Calculations on the reaction [C4H9S]* + HfCl4 → Cl* + [C4H9S]HfCl3 at a full inhibitor layer of butanethiol (bound by BuSH → C4H9S* + ½ H2; 5.6 per nm²), less one molecule per cell, on bare Cu(110) (1.08 nm² cell) with rev-vdW-DF2//r2SCAN+rVV10 (remark: not checked against measurements; from a constrained structure, not a true saddle; the products lie above the transition state; the top may be a constrained point on the way into the layer) yield a transition-state energy relative to the separated reactants of 0.33 eV.
With optB88-vdW//r2SCAN+rVV10, we obtain for the reaction RuCp2 → C10H9Ru* + H* (by C-H scission; RuCp2 = bis(cyclopentadienyl)ruthenium) on Ru(0001) with 1 ML of H in fcc hollow sites (lateral cell area: 1.01 nm²) (remark: not checked against measurements) a reaction energy with the products still adsorbed and the surface annealed, referenced to the separated reactants of 0.63 eV.
With r2SCAN+rVV10, we obtain for MoO2Cl2 adsorbed on a full inhibitor layer of benzaldehyde (bound by benzaldehyde → benzaldehyde*; 2.2 per nm²) on bare TiN(100) slab (lateral cell area: 1.78 nm²) (remark: not checked against measurements; its electronic state is in doubt) an energy of molecular adsorption, with negative values meaning bound of -2.05 eV.
Calculations on the reaction RuEt(CO)2* + H2 → RuH(CO)2* + C2H6 on amorphous Al2O3 with 7.2 OH per nm², carrying the product of O-H* + RuCpEt(CO)2 → O-RuEt(CO)2* + CpH (1.11 nm² cell) with ωB97M-V//r2SCAN+rVV10 (remark: not checked against measurements; one patch of a glass that a learned potential made; the precursor's own reaction is doubtful; the slab has a lower form) yield an adsorbed-product state energy with respect to the isolated reactants of -0.76 eV, a reaction energy from the separated reactants to the separated products of -0.69 eV and a ΔE_des (gaseous product) of 0.07 eV.
With ωB97M-V//r2SCAN+rVV10, we obtain for the reaction Cl* + Hf(MeCp)2Me(OMe) → OMe* + Hf(MeCp)2MeCl (Hf(MeCp)2Me(OMe) = methoxo(methyl)bis(methylcyclopentadienyl)hafnium) on low-cristobalite SiO2(101) carrying 4.9 surface-bound Cl per nm² (lateral cell area: 1.63 nm²) (remark: r2SCAN+rVV10 missed its lab check on barriers; a higher saddle may lie on the way; an unconfirmed saddle) an activation barrier from the adsorbed state of 0.76 eV and a transition-state energy relative to the separated reactants of 0.01 eV.
With r2SCAN+rVV10, we obtain for the reaction [C8H20NSi]* + Hf(NMe2)4 → NMe2* + [C8H20NSi]Hf(NMe2)3* (Hf(NMe2)4 = tetrakis(dimethylamido)hafnium) at a full inhibitor layer of (tert-butyl)(dimethylamino)dimethylsilane (bound by SiMe2(tBu)(NMe2) → SiC8H20N* + ½ H2; 2.0 per nm²) on bare W(110) (1.48 nm² cell) (remark: not checked against measurements; from a constrained structure, not a true saddle) a transition-state energy relative to the separated reactants of 3.19 eV and an activation barrier from the adsorbed state of 3.94 eV.
Calculations on the reaction O-H* + Hf(MeCp)2Me(OMe) → O-Hf(MeCp)2Me* + MeOH (Hf(MeCp)2Me(OMe) = methoxo(methyl)bis(methylcyclopentadienyl)hafnium) at a full inhibitor layer of ethanol (bound by EtOH + OH* → C2H5O* + H2O; 5.9 per nm²), less one molecule per cell, on amorphous HfO2 film surface with an areal OH density of 6.7/nm² (surface cell area 1.19 nm², p = 10 Pa) with transition-state theory on r2SCAN+rVV10 (remark: not checked against measurements; a spectator ligand has slipped on or left its metal; one patch of a glass that a learned potential made; with estimated vibrations) yield a log10 of net reaction events per site per second at 150 °C, disregarding competing reactions of -27.1, a log10 of net reaction events per site per second at 250 °C, disregarding competing reactions of -22.7 and a log10 of net reaction events per site per second at 350 °C, disregarding competing reactions of -19.7.
Calculations on the reaction Si-H* + Hf(NEtMe)4 → Si-Hf(NEtMe)3* + HNEtMe (Hf(NEtMe)4 = tetrakis(ethylmethylamido)hafnium) on Si(110) at 1 ML H coverage (one H on every top-layer Si) (lateral cell area: 1.25 nm²) with optB88-vdW//r2SCAN+rVV10 (remark: not checked against measurements; crowded by its periodic images) yield a reaction energy from the separated reactants to the separated products of -0.27 eV.
With transition-state theory on optB88-vdW//r2SCAN+rVV10, we obtain for tricarbonyl(trimethylenemethane)ruthenium adsorbed on a full inhibitor layer of pinacolborane (bound by HBpin + H* → BC6H12O2* + H2; 1.7 per nm²), less one molecule per cell, on amorphous Si3N4 with surface densities of 4.3 NH2 and 4.3 NH per nm² (lateral cell area: 1.16 nm²) (remark: not checked against measurements; one patch of a glass that a learned potential made; the slab has a lower form; with estimated vibrations) an Arrhenius Ea for molecular desorption at 250 °C of 0.86 eV, a lg(k_des/s⁻¹), molecular desorption, T = 150 °C of 7.3, a lg(k_des/s⁻¹), molecular desorption, T = 250 °C of 9.3 and a lg(k_des/s⁻¹), molecular desorption, T = 350 °C of 10.6.
With transition-state theory on ωB97M-V//r2SCAN+rVV10, we obtain for tetrakis(dimethylamido)hafnium adsorbed on a full inhibitor layer of (dimethylamino)trimethylsilane (bound by SiMe3(NMe2) + H* → SiC3H9* + C2H7N; 2.5 per nm²), less one molecule per cell, on a-Si2N2O with NH2, OH and NH surface densities of 1.7, 3.4 and 3.4 nm⁻² (surface cell area 1.18 nm², p = 10 Pa) (remark: not checked against measurements; one patch of a glass that a learned potential made; the slab has a lower form; with estimated vibrations) a log10 θ_mol,eq (fractional, non-reactive) at 250 °C of -7.1.